gaseous ZrH3Cl, name: chlorotrihydridozirconium / binary-encounter-Bethe (BEB) theory on Hartree-Fock orbitals with an ωB97M-V threshold (remark: not checked against measurements; Hartree-Fock's electronic state may differ from DFT's) / electron collisional ionisation rate coefficient in a Maxwellian plasma with kT_e = 2 eV 2.1e-16 m³/s / electron collisional ionisation rate coefficient in a Maxwellian plasma with kT_e = 3 eV 2e-15 m³/s / electron collisional ionisation rate coefficient in a Maxwellian plasma with kT_e = 5 eV 1.4e-14 m³/s / electron collisional ionisation rate coefficient in a Maxwellian plasma with kT_e = 10 eV 7e-14 m³/s
gaseous tBu-dad, name: 1,4-di-tert-butyl-1,4-diazabutadiene / binary-encounter-Bethe (BEB) theory on Hartree-Fock orbitals with an ωB97M-V threshold (remark: not checked against measurements) / electron collisional ionisation rate coefficient in a Maxwellian plasma with kT_e = 2 eV 4.4e-16 m³/s / electron collisional ionisation rate coefficient in a Maxwellian plasma with kT_e = 3 eV 4e-15 m³/s / electron collisional ionisation rate coefficient in a Maxwellian plasma with kT_e = 5 eV 3e-14 m³/s / electron collisional ionisation rate coefficient in a Maxwellian plasma with kT_e = 10 eV 1.7e-13 m³/s
gaseous P(NH2)3, name: triaminophosphine / binary-encounter-Bethe (BEB) theory on Hartree-Fock orbitals with an ωB97M-V threshold (remark: not checked against measurements) / electron collisional ionisation rate coefficient in a Maxwellian plasma with kT_e = 2 eV 4.6e-16 m³/s / electron collisional ionisation rate coefficient in a Maxwellian plasma with kT_e = 3 eV 3e-15 m³/s / electron collisional ionisation rate coefficient in a Maxwellian plasma with kT_e = 5 eV 1.7e-14 m³/s / electron collisional ionisation rate coefficient in a Maxwellian plasma with kT_e = 10 eV 7.8e-14 m³/s
gaseous SiF(OEt), name: ethoxofluorosilicon / binary-encounter-Bethe (BEB) theory on Hartree-Fock orbitals with an ωB97M-V threshold (remark: not checked against measurements) / electron collisional ionisation rate coefficient in a Maxwellian plasma with kT_e = 2 eV 1.7e-16 m³/s / electron collisional ionisation rate coefficient in a Maxwellian plasma with kT_e = 3 eV 1.5e-15 m³/s / electron collisional ionisation rate coefficient in a Maxwellian plasma with kT_e = 5 eV 1.1e-14 m³/s / electron collisional ionisation rate coefficient in a Maxwellian plasma with kT_e = 10 eV 6.1e-14 m³/s
gaseous NbCl3, name: niobium trichloride / binary-encounter-Bethe (BEB) theory on Hartree-Fock orbitals with an ωB97M-V threshold (remark: not checked against measurements; Hartree-Fock's electronic state may differ from DFT's) / electron collisional ionisation rate coefficient in a Maxwellian plasma with kT_e = 2 eV 2.9e-16 m³/s / electron collisional ionisation rate coefficient in a Maxwellian plasma with kT_e = 3 eV 2.5e-15 m³/s / electron collisional ionisation rate coefficient in a Maxwellian plasma with kT_e = 5 eV 1.7e-14 m³/s / electron collisional ionisation rate coefficient in a Maxwellian plasma with kT_e = 10 eV 9.2e-14 m³/s
gaseous TiCp2Me2, name: bis(cyclopentadienyl)dimethyltitanium / binary-encounter-Bethe (BEB) theory on Hartree-Fock orbitals with an ωB97M-V threshold (remark: not checked against measurements; Hartree-Fock's electronic state may differ from DFT's) / electron collisional ionisation rate coefficient in a Maxwellian plasma with kT_e = 2 eV 1.1e-15 m³/s / electron collisional ionisation rate coefficient in a Maxwellian plasma with kT_e = 3 eV 7.8e-15 m³/s / electron collisional ionisation rate coefficient in a Maxwellian plasma with kT_e = 5 eV 4.5e-14 m³/s / electron collisional ionisation rate coefficient in a Maxwellian plasma with kT_e = 10 eV 2.2e-13 m³/s
gaseous As(OMe)2, name: dimethoxoarsenic / binary-encounter-Bethe (BEB) theory on Hartree-Fock orbitals with an ωB97M-V threshold (remark: not checked against measurements) / electron collisional ionisation rate coefficient in a Maxwellian plasma with kT_e = 2 eV 3.9e-16 m³/s / electron collisional ionisation rate coefficient in a Maxwellian plasma with kT_e = 3 eV 2.5e-15 m³/s / electron collisional ionisation rate coefficient in a Maxwellian plasma with kT_e = 5 eV 1.5e-14 m³/s / electron collisional ionisation rate coefficient in a Maxwellian plasma with kT_e = 10 eV 7.6e-14 m³/s
gaseous Rh(Me-amd)(C2H4)2, name: (N,N'-dimethylacetamidinato)bis(ethylene)rhodium / binary-encounter-Bethe (BEB) theory on Hartree-Fock orbitals with an ωB97M-V threshold (remark: not checked against measurements; Hartree-Fock's electronic state may differ from DFT's) / electron collisional ionisation rate coefficient in a Maxwellian plasma with kT_e = 2 eV 1.2e-15 m³/s / electron collisional ionisation rate coefficient in a Maxwellian plasma with kT_e = 3 eV 7.7e-15 m³/s / electron collisional ionisation rate coefficient in a Maxwellian plasma with kT_e = 5 eV 4.3e-14 m³/s / electron collisional ionisation rate coefficient in a Maxwellian plasma with kT_e = 10 eV 2.1e-13 m³/s
gaseous W(CO)2(NO), name: dicarbonyl(nitrosyl)tungsten / binary-encounter-Bethe (BEB) theory on Hartree-Fock orbitals with an ωB97M-V threshold (remark: not checked against measurements; Hartree-Fock's electronic state may differ from DFT's) / electron collisional ionisation rate coefficient in a Maxwellian plasma with kT_e = 2 eV 7.1e-16 m³/s / electron collisional ionisation rate coefficient in a Maxwellian plasma with kT_e = 3 eV 4e-15 m³/s / electron collisional ionisation rate coefficient in a Maxwellian plasma with kT_e = 5 eV 2e-14 m³/s / electron collisional ionisation rate coefficient in a Maxwellian plasma with kT_e = 10 eV 9.2e-14 m³/s
gaseous SnCl4(NMe3), name: tetrachloro(trimethylamine)tin / binary-encounter-Bethe (BEB) theory on Hartree-Fock orbitals with an ωB97M-V threshold (remark: not checked against measurements) / electron collisional ionisation rate coefficient in a Maxwellian plasma with kT_e = 2 eV 3.9e-16 m³/s / electron collisional ionisation rate coefficient in a Maxwellian plasma with kT_e = 3 eV 3.9e-15 m³/s / electron collisional ionisation rate coefficient in a Maxwellian plasma with kT_e = 5 eV 2.9e-14 m³/s / electron collisional ionisation rate coefficient in a Maxwellian plasma with kT_e = 10 eV 1.7e-13 m³/s
gaseous Mg(O2CH)2, name: bis(formato)magnesium / binary-encounter-Bethe (BEB) theory on Hartree-Fock orbitals with an ωB97M-V threshold (remark: not checked against measurements) / electron collisional ionisation rate coefficient in a Maxwellian plasma with kT_e = 2 eV 7.2e-17 m³/s / electron collisional ionisation rate coefficient in a Maxwellian plasma with kT_e = 3 eV 8.6e-16 m³/s / electron collisional ionisation rate coefficient in a Maxwellian plasma with kT_e = 5 eV 7.7e-15 m³/s / electron collisional ionisation rate coefficient in a Maxwellian plasma with kT_e = 10 eV 5.2e-14 m³/s
gaseous Hf(NMe2)(OH), name: (dimethylamido)(hydroxo)hafnium / binary-encounter-Bethe (BEB) theory on Hartree-Fock orbitals with an ωB97M-V threshold (remark: not checked against measurements; Hartree-Fock's electronic state may differ from DFT's) / electron collisional ionisation rate coefficient in a Maxwellian plasma with kT_e = 2 eV 2.1e-15 m³/s / electron collisional ionisation rate coefficient in a Maxwellian plasma with kT_e = 3 eV 9e-15 m³/s / electron collisional ionisation rate coefficient in a Maxwellian plasma with kT_e = 5 eV 3.5e-14 m³/s / electron collisional ionisation rate coefficient in a Maxwellian plasma with kT_e = 10 eV 1.3e-13 m³/s